Within hybrid DFT (HSE06), La3CuHfS7 (P63) is found to have a calculated band gap of 0.00 eV.
Within DFT (r2SCAN), Si: the Si(001) surface with 2 N, 1 O and 1 H added, and 1 Si removed, structure 236af5 is found to have an energy from the start of 0.37 eV.
half-Heusler VRuSb was studied in r2SCAN+rVV10, where its calculated band gap equals 0.44 eV.
threefold-coordinated oxygen vacancy adjacent to Nb and Sr in HfO₂ at Δμ(O) = −2 eV was studied in our DFT code (r2SCAN, Freysoldt), where its correlation energy U equals 0.527 eV and its binding energy equals 2.25 eV.
LiGaO₂ (Fd3̄m) was studied in DFT (r2SCAN), where its formation energy equals -2.17 eV per atom.
Within rev-vdW-DF2, HfNI (Pmmn) is found to have a density of 7.41 g/cm³ and an energy above competing phases of -107 meV/atom.
Zn₄SiTe₆ (C222) was studied in r2SCAN+rVV10, where its volume equals 29.1 Å³ per atom.
Within DFT-PBE, Cu grown on Rh(100) at 280 K with a deposition rate of 0.001 ML/s is found to have a terrace barrier of 0.592 eV and a descent barrier of 0.484 eV.
The (101̄1) facet of Ca₂Ir₃Si (R3̄m) was studied in DFT (r2SCAN), where its surface energy equals 1.41 J/m².
TaV₂SbO₁₀ (P2₁/c) was studied in r2SCAN+rVV10, where its volume equals 13.5 Å³ per atom.
Within RPBE, the (001) facet of Mg₄Rh₃PtGa (I4mm) (remark: on the first side of (001), nearest to Mg and Rh) is found to have a barrier to splitting gaseous H2 in RPBE of 1.02 eV, a transition-state energy for splitting H2 in RPBE of 1.02 eV and an energy of H2's fragments side by side in RPBE of 0.20 eV.
Ca₃SiO₄I₂ (P1̄) was studied in DFT (r2SCAN), where its volume equals 22.1 Å³ per atom.
Zn-doped GaP (1×10¹⁵ cm⁻³) under +0.2% strain was studied in VASP (r2SCAN), where its binding energy equals 57.9 meV and its rms radius equals 2.09 nm.
La₃ScSb₂ (P4̄m2) was studied in r2SCAN+rVV10, where its volume equals 31.2 Å³ per atom.
Within r2SCAN+D4, ZnSbO₂Br (Cmcm) is found to have a formation energy of -1.32 eV per atom.
Tl₇Sm₆GaSe₁₄ (R3̄) was studied in hybrid DFT (HSE06) (remark: 4f levels left out), where its calculated band gap equals 0.81 eV.